Calculated properties

reaction Ru(acac)2(CO)2(g) + 6 AlH3(N(CH3)3)(g) → RuAl6(s) + 2 CH3CCC(CH3)O(g) + 6 N(CH3)3(g) + 2 CO(g) + 8 H2(g) + 2 H2O(g), acac: acetylacetonate; CCSD(T) with measured sublimation enthalpies and rev-vdW-DF2's formation energy of the solid; 298 K reaction enthalpy 3.10 eV
the reaction Ni(Me-amd)2(g) → Ni(s) + 2 C2H4(g) + 4 HCN(g) + 3 H2(g), Me-amd: N,N'-dimethylacetamidinate; CCSD(T) with measured sublimation enthalpies; 298 K reaction enthalpy 5.27 eV
reaction 2 Ta(CH3)3Cl2(g) + 13/4 [AlH(CH3)2]2(g) → Ta2Al(s) + 3/2 Al(CH3)3(g) + 4 Al(CH3)2Cl(g) + 13/2 CH4(g); ωB97M-V with measured sublimation enthalpies and rev-vdW-DF2's formation energy of the solid (remark: this method missed its lab check); 298 K reaction enthalpy -6.15 eV
reaction Ti(N(CH3)2)4(g) + Si2H6(g) → TiSi2(s) + 2 HN(CH3)2(g) + 2 CH3NCH2(g) + 3 H2(g); ωB97M(2) with measured sublimation enthalpies and rev-vdW-DF2's formation energy of the solid (remark: the same calculation in ωB97M-V missed its lab check); 298 K reaction enthalpy 1.37 eV
the reaction Co(iPr-amd)2(g) + CH3OH(g) → Co(s) + 2 HiPr-amd(g) + HCHO(g), HiPr-amd: N,N'-diisopropylacetamidine, iPr-amd: N,N'-diisopropylacetamidinate; ωB97M-V with measured sublimation enthalpies (remark: this method missed its lab check); 298 K reaction enthalpy -0.25 eV
Ti(C6H6)2(g) + 2 SiHCl3(g) → TiSi(s) + 2 C6H6(g) + SiCl4(g) + 2 HCl(g); CCSD(T) with measured sublimation enthalpies and rev-vdW-DF2's formation energy of the solid; 298 K reaction enthalpy 0.02 eV
reaction 2 Ni(acac)2(g) + 14 Al(CH3)2Cl(g) + 13/2 H2(g) → Ni2Al3(s) + 4 Al(acac)(CH3)2(g) + 7 Al(CH3)Cl2(g) + 13 CH4(g), acac: acetylacetonate; CCSD(T) with measured sublimation enthalpies and rev-vdW-DF2's formation energy of the solid; 298 K reaction enthalpy -18.46 eV
reaction 1/3 [CuI]3(g) + 1/4 SiH4(g) → Cu(s) + 1/4 SiI4(g) + 1/2 H2(g); CCSD(T) with measured sublimation enthalpies; 298 K reaction enthalpy -0.15 eV